Crystal & Symmetry & Theory & Result \\
\hline
CuAu$_6$Sn & P4/mmm, No. 123 & r²SCAN & ħω_p (intraband, unscreened) 6.99 eV; −Re(ε)/Im(ε) at a wavelength of 633 nm 0.81; α$_s$ (opaque sample) 25 %; fraction of daylight transmitted by a 10-nm-thick film 32 %; hyperbolic bandwidth 0.00 eV; mean ε2 over 800–2500 nm (interband only, no Drude term) 34 \\
MgPt$_3$Ga$_3$ & R-3, No. 148 & r²SCAN & ħω_p (intraband, unscreened) 3.49 eV; lowest principal unscreened plasma frequency 3.22 eV; lowest plasmon energy 14.99 eV; α$_s$ (opaque sample) 42 %; fraction of daylight transmitted by a 10-nm-thick film 19 %; hyperbolic bandwidth 0.00 eV \\
ScCo$_4$Si$_2$ & P4$_2$/mnm, No. 136 & r²SCAN & ħω_p (intraband, unscreened) 2.99 eV; lowest principal unscreened plasma frequency 2.70 eV; lowest plasmon energy 18.37 eV; −Re(ε)/Im(ε) at a wavelength of 633 nm 0.14; α$_s$ (opaque sample) 39 %; fraction of daylight transmitted by a 10-nm-thick film 19 % \\
Nb$_2$Ga & I4/mcm, No. 140 & r²SCAN & ħω_p (intraband, unscreened) 3.86 eV; lowest principal unscreened plasma frequency 3.52 eV; lowest plasmon energy 6.27 eV; α$_s$ (opaque sample) 41 %; fraction of daylight transmitted by a 10-nm-thick film 18 %; hyperbolic bandwidth 0.00 eV \\
Sc2ZrRu5Si2 & P4/mbm & r²SCAN & ħω_p (intraband, unscreened) 3.55 eV; lowest principal unscreened plasma frequency 3.19 eV; lowest plasmon energy 20.16 eV; α$_s$ (opaque sample) 50 %; fraction of daylight transmitted by a 10-nm-thick film 21 %; hyperbolic bandwidth 0.00 eV \\
Mg$_3$Ga$_2$ & Immm, No. 71 & r²SCAN & ħω_p (intraband, unscreened) 7.33 eV; lowest principal unscreened plasma frequency 5.86 eV; lowest plasmon energy 12.71 eV; −Re(ε)/Im(ε) at a wavelength of 633 nm 0.05; α$_s$ (opaque sample) 26 %; fraction of daylight transmitted by a 10-nm-thick film 9 % \\
ordered Ba$_{2.5}$Ca$_{0.5}$Mg$_2$ & P4/mmm, No. 123 & r²SCAN & ħω_p (intraband, unscreened) 2.92 eV; lowest principal unscreened plasma frequency 2.17 eV; lowest plasmon energy 7.70 eV; −Re(ε)/Im(ε) at a wavelength of 633 nm 0.19; α$_s$ (opaque sample) 41 %; fraction of daylight transmitted by a 10-nm-thick film 40 % \\
Ho$_2$Mo$_3$Si$_4$ & P2$_1$/c, No. 14 & r²SCAN & ħω_p (intraband, unscreened) 1.59 eV; lowest principal unscreened plasma frequency 1.47 eV; lowest plasmon energy 19.00 eV; α$_s$ (opaque sample) 48 %; fraction of daylight transmitted by a 10-nm-thick film 24 %; hyperbolic bandwidth 0.00 eV \\
Ba$_2$IrGa$_6$ & P-3m1, No. 164 & r²SCAN & ħω_p (intraband, unscreened) 3.37 eV; lowest principal unscreened plasma frequency 3.15 eV; lowest plasmon energy 11.68 eV; −Re(ε)/Im(ε) at a wavelength of 633 nm 0.46; α$_s$ (opaque sample) 39 %; fraction of daylight transmitted by a 10-nm-thick film 28 % \\
SrPt$_2$Ga$_5$ & Immm, No. 71 & r²SCAN & ħω_p (intraband, unscreened) 5.08 eV; lowest principal unscreened plasma frequency 4.40 eV; lowest plasmon energy 13.99 eV; −Re(ε)/Im(ε) at a wavelength of 633 nm 0.45; α$_s$ (opaque sample) 36 %; fraction of daylight transmitted by a 10-nm-thick film 21 % \\
Hf$_2$NbIn & P4/mmm, No. 123 & r²SCAN & ħω_p (intraband, unscreened) 4.56 eV; lowest principal unscreened plasma frequency 3.24 eV; lowest plasmon energy 17.01 eV; α$_s$ (opaque sample) 46 %; fraction of daylight transmitted by a 10-nm-thick film 27 %; hyperbolic bandwidth 0.00 eV \\
La3W2N6 & I4/mmm & r²SCAN & ħω_p (intraband, unscreened) 3.45 eV; lowest principal unscreened plasma frequency 1.18 eV; lowest plasmon energy 1.73 eV; width of the transparent window on the high-energy side of the plasmon 0.00 eV; α$_s$ (opaque sample) 58 %; fraction of daylight transmitted by a 10-nm-thick film 69 % \\
Ca$_3$La$_2$Ru$_2$ & C2/m, No. 12 & r²SCAN & ħω_p (intraband, unscreened) 2.58 eV; lowest principal unscreened plasma frequency 2.03 eV; lowest plasmon energy 11.34 eV; −Re(ε)/Im(ε) at a wavelength of 633 nm 0.13; α$_s$ (opaque sample) 47 %; fraction of daylight transmitted by a 10-nm-thick film 29 % \\
Y2Ni7Al12 & P-6 & r²SCAN & ħω_p (intraband, unscreened) 3.31 eV; lowest principal unscreened plasma frequency 2.08 eV; lowest plasmon energy 16.39 eV; α$_s$ (opaque sample) 42 %; fraction of daylight transmitted by a 10-nm-thick film 25 %; hyperbolic bandwidth 0.00 eV \\
Pd7Au3Zn2 & Fmmm & r²SCAN & ħω_p (intraband, unscreened) 4.90 eV; lowest principal unscreened plasma frequency 4.80 eV; −Re(ε)/Im(ε) at a wavelength of 633 nm 0.44; α$_s$ (opaque sample) 34 %; fraction of daylight transmitted by a 10-nm-thick film 28 %; hyperbolic bandwidth 0.00 eV \\
Sc$_2$NiAg & P4/mmm, No. 123 & r²SCAN & ħω_p (intraband, unscreened) 5.81 eV; lowest plasmon energy 5.62 eV; α$_s$ (opaque sample) 41 %; fraction of daylight transmitted by a 10-nm-thick film 41 %; hyperbolic bandwidth 0.00 eV; mean ε2 over 800–2500 nm (interband only, no Drude term) 10 \\
W$_2$MoAl & P4$_2$/mmc, No. 131 & r²SCAN & ħω_p (intraband, unscreened) 4.59 eV; lowest principal unscreened plasma frequency 4.36 eV; lowest plasmon energy 22.09 eV; α$_s$ (opaque sample) 40 %; fraction of daylight transmitted by a 10-nm-thick film 14 %; hyperbolic bandwidth 0.00 eV \\
Ba$_3$Zn$_2$Ga$_3$ & Cmcm, No. 63 & r²SCAN & ħω_p (intraband, unscreened) 2.75 eV; lowest principal unscreened plasma frequency 1.92 eV; lowest plasmon energy 9.89 eV; α$_s$ (opaque sample) 48 %; fraction of daylight transmitted by a 10-nm-thick film 28 %; hyperbolic bandwidth 0.00 eV \\
CeIr$_2$Si & I4$_1$/amd, No. 141 & r²SCAN & ħω_p (intraband, unscreened) 1.65 eV; lowest principal unscreened plasma frequency 0.84 eV; lowest plasmon energy 16.23 eV; α$_s$ (opaque sample) 45 %; fraction of daylight transmitted by a 10-nm-thick film 17 %; hyperbolic bandwidth 0.00 eV \\
CuSb$_2$ & P-3m1, No. 164 & r2SCAN+rVV10 & ħω_p (intraband, unscreened) 7.56 eV; lowest principal unscreened plasma frequency 6.96 eV; lowest plasmon energy 15.91 eV; −Re(ε)/Im(ε) at a wavelength of 633 nm 1.1; α$_s$ (opaque sample) 21 %; fraction of daylight transmitted by a 10-nm-thick film 15 % \\
C15 YbAl$_2$ & - & r²SCAN & ħω_p (intraband, unscreened) 4.35 eV; lowest plasmon energy 14.24 eV; −Re(ε)/Im(ε) at a wavelength of 633 nm 0.07; α$_s$ (opaque sample) 35 %; fraction of daylight transmitted by a 10-nm-thick film 20 %; mean ε2 over 800–2500 nm (interband only, no Drude term) 52 \\
Ca$_4$Ag$_3$ & R-3m, No. 166 & r²SCAN & ħω_p (intraband, unscreened) 3.79 eV; lowest principal unscreened plasma frequency 3.63 eV; lowest plasmon energy 7.33 eV; −Re(ε)/Im(ε) at a wavelength of 633 nm 1.8; α$_s$ (opaque sample) 28 %; fraction of daylight transmitted by a 10-nm-thick film 56 % \\
YNi$_4$Cu$_8$ & I4/mmm, No. 139 & r²SCAN & ħω_p (intraband, unscreened) 3.96 eV; −Re(ε)/Im(ε) at a wavelength of 633 nm 0.24; α$_s$ (opaque sample) 35 %; fraction of daylight transmitted by a 10-nm-thick film 24 %; hyperbolic bandwidth 0.00 eV; mean ε2 over 800–2500 nm (interband only, no Drude term) 46 \\
Sc$_3$Zn$_4$Ge$_4$ & C2/m, No. 12 & r²SCAN & ħω_p (intraband, unscreened) 3.36 eV; lowest principal unscreened plasma frequency 2.83 eV; lowest plasmon energy 15.17 eV; α$_s$ (opaque sample) 43 %; fraction of daylight transmitted by a 10-nm-thick film 20 %; hyperbolic bandwidth 0.00 eV \\